First-principles data

crystal & symmetry & system & theory & remark & result \\
\hline
LiLa$_2$ZnIn$_2$ & P-6m2, No. 187 & - & DFT-PBE & - & lattice constant a 4.946 Å; lattice constant c 7.480 Å; density 6.076 g/cm³; mean distance to the nearest neighbour 3.040 Å \\
Sc$_2$GeSiO$_7$ & Cm, No. 8 & biaxially strained by -1.6% in the (001) plane & DFT (LDA) & doubtful: it includes the strain energy of another functional's geometry & energy relative to the unstrained cell 0.154 meV/atom \\
In$_2$GaP$_2$Sb & P3m1, No. 156 & - & DFT-r2SCAN & - & elastic constant C13 32.18 GPa; elastic constant C33 123.0 GPa; elastic constant C44 29.69 GPa; Poisson's ratio (Hill average) 0.267; Vickers hardness (empirical estimate) 5.225 GPa; longitudinal speed of sound in a polycrystal 4.666 km/s \\
WSiC$_2$ & R3m, No. 160 & - & PET-OMat-S (machine-learned potential) & - & volume 12 Å³/atom \\
MgNiO$_2$ & R-3m, No. 166 & - & HSE03 & - & magnetic moment 0.5 μB/atom \\
HfWO$_5$ & Pmm2, No. 25 & - & HSE06@PBE & - & calculated band gap 1.3 eV \\
SrErMn$_4$O$_7$ & Cmc2$_1$, No. 36 & - & PBE+U & - & volume 15 Å³/atom \\
PbZnSiSe$_4$ & I-4, No. 82 & - & PET-MAD-S 1.6+D3(BJ) (machine-learned potential) & - & lowest optical phonon at the zone centre (negative if imaginary) 40.92 cm⁻¹ \\